DFT results

Task: estimate the r²SCAN result for LaCo2GeB (I4mm).
Answer: Im ε_inter at ħω = 3 eV 14 and Im ε_inter at ħω = 5 eV 7.3

Task: estimate the r²SCAN+rVV10 result for Y5GeSe5 (C2/m).
Answer: C_abs/V of a small sphere in water (400–700 nm) 9.8 μm²/μm³ and C_abs/V of a small sphere in water (700–1350 nm) 7.9 μm²/μm³

Q: What does r²SCAN give for BaGePoO6 (P-6c2)?
A: The average electron effective mass is 0.64 m0.

Q: What does r²SCAN give for Ag3Zn4 (I4/mmm)?
A: The reflectance at a wavelength of 450 nm is 69 %, the reflectance at a wavelength of 550 nm is 71 %, the reflectance at a wavelength of 633 nm is 70 % and the reflectance at a wavelength of 650 nm is 69 %.

Q: What does r²SCAN give for Co3IrSb12 (R-3)?
A: The conduction-band density-of-states effective mass is 0.18 m0, the conduction-band effective DOS at 300 K is 1.9e+18 cm^-3, the CB1–CB2 separation is 0.16 eV, the hole effective mass mp* is 0.10 m0, the hole DOS mass mdh is 0.086 m0 and the 300 K effective density of valence-band states NV is 6.3e+17 cm^-3.

Task: estimate the r²SCAN result for Nb2Fe3Ni (R-3m).
Answer: E_form -0.07 eV per atom

Task: estimate the r²SCAN result for NiSn4 (Ccce).
Answer: DOS(EF) 0.44 per eV per atom

Q: What does r²SCAN give for TiCoRuAl (F-43m)?
A: The average Ti Bader charge is 1.45 e, the average Co Bader charge is -1.15 e, the average Ru Bader charge is -2.15 e and the average Al Bader charge is 1.85 e.

Q: What does r²SCAN+rVV10 give for CsH2Te (Cmcm)?
A: The intraband plasma frequency is 2.80 eV, the rms electron group velocity at EF is 10.3 ×10⁵ m/s, the bulk resistivity × electron mean free path is 71.7 ×10⁻¹⁶ Ω m², the min. plasma freq. is 0.04 eV, the maximum plasma frequency is 4.84 eV and the resistivity–mean free path product along the best axis is 23.9 ×10⁻¹⁶ Ω m².

Task: estimate the r²SCAN result for La2GaAl2 (C2/m).
Answer: Vzz(Ga) -1.27 ×10²¹ V/m², η of the EFG at Ga 0.28, modulus of the gallium nuclear quadrupole coupling e²Qq/h 5.25 MHz and highest Ga NQR frequency 2.66 MHz

Q: What does r²SCAN+U shifted to the HSE06 gap give for TiV3O8 (P1)?
A: The theoretical offset of the absorption onset above the band gap is 0.48 eV, the photon energy at which the direct absorption coefficient reaches 10 μm⁻¹ is 2.42 eV, the direct absorption coefficient at 589 nm is 0.00 per μm and the ideal solar cell efficiency for a 0.5 μm thick absorber with direct absorption only is 11.4 %.

Q: What does r²SCAN+rVV10 give for C10H4O9Sr2 (C2/c)?
A: The conduction-band effective mass along c is 1.6 m0.

Q: What does r²SCAN give for BaAgW2O8 (P-1)?
A: The elastic constant C24 is 20.3 GPa, the elastic constant C25 is -19.5 GPa, the elastic constant C26 is 8.2 GPa, the elastic constant C34 is 10.6 GPa, the elastic constant C35 is 10.6 GPa and the elastic constant C36 is 6.9 GPa.

Task: estimate the r²SCAN+U result for CuPdTeO6 (C2/c).
Answer: magnetic moment 0.00 μ_B/atom

Task: estimate the r²SCAN result for AgBiPdS3 (P2_12_12_1).
Answer: G 13.7 GPa, E-modulus 36.5 GPa, Poisson ratio 0.33, D_calc 6.52 g/cc, bulk modulus B 29.8 GPa and AU 2.1

Task: estimate the r²SCAN result for Pd2Au2Sn (Imma).
Answer: Sn 5p orbital occupancy per atom 2.6 and occupied Sn 5p band center relative to the Fermi level -4.08 eV

Task: estimate the r²SCAN result for Ni9Rh2Cu (P4/mmm).
Answer: net magnetization 0.76 T and DOS spin polarization at EF -67 %

Task: estimate the r²SCAN+rVV10 result for K2TlDyI6 (R3).
Answer: hole effective mass in the ab plane 1.9 m0 and mh* (∥ c) 2.8 m0

Q: What does r²SCAN give for NaAg(CN)2 (C2/c)?
A: The average electron effective mass is 0.66 m0.

Task: estimate the r²SCAN result for LiIrCdH6 (F-43m).
Answer: E_form -0.28 eV per atom

Q: What does r²SCAN+U give for InGaCrF6 (C2)?
A: The electron eff. mass (6° off the (100) normal) is 2.4 m0, the effective electron mass in the b direction is 2.8 m0 and the conduction-band effective mass at 6° from the c axis is 3.1 m0.

Q: What does r²SCAN+rVV10 give for OsO4 (I-42m)?
A: The E_coh (SOC) is 4.95 eV per atom.

Task: estimate the r²SCAN result for Co3FeS8 (R-3).
Answer: on-site magnetic moment m_Co 1.06 μB and on-site magnetic moment m_Fe -0.07 μB

Q: What does r²SCAN give for La3IrPt2Sn3 (P-62m)?
A: The Im ε_inter at ħω = 3 eV is 16 and the Im ε_inter at ħω = 5 eV is 11.

Task: estimate the r²SCAN result for C14 CaMg2.
Answer: average Ca Bader charge 1.25 e and average Mg Bader charge -0.63 e

Task: estimate the r²SCAN result for CaCuAg2Al2 (Cmmm).
Answer: cell volume per atom 18.4 Å3/atom

Q: What does r²SCAN give for Rb2TiO3 (Cmce)?
A: The elastic constant C11 is 85.9 GPa, the elastic constant C12 is 16.9 GPa, the elastic constant C13 is 16.6 GPa, the elastic constant C22 is 58.4 GPa, the elastic constant C23 is 20.5 GPa and the elastic constant C33 is 62.9 GPa.

Task: estimate the r²SCAN result for MgPd2In6 (C2/m).
Answer: Im ε_inter at ħω = 3 eV 9.2 and Im ε_inter at ħω = 5 eV 4.2

Task: estimate the r²SCAN shifted to the HSE06 gap result for NaCaB5O9 (P2_1/c).
Answer: n(589 nm, E ⊥ ab) 1.56, RI at 589 nm (along b) 1.61 and n (E ∥ a, λ = 589 nm) 1.61

Q: What does r²SCAN give for RbIr(PO4)2 (R-3)?
A: The magnetic moment is 0.17 μ_B/atom.

Task: estimate the r²SCAN result for V12ZnAl3 (Pmmm).
Answer: magnetic moment 0.48 μ_B/atom

Q: What does r²SCAN+rVV10 give for GdCl3·6H2O (P2/c)?
A: The H 1s orbital occupancy per atom is 0.4, the hydrogen 1s band centre (filled states only, valence band top at zero) is -6.21 eV, the Cl 3p orbital occupancy per atom is 5.6 and the chlorine 3p band centre (filled states only, valence band top at zero) is -0.53 eV.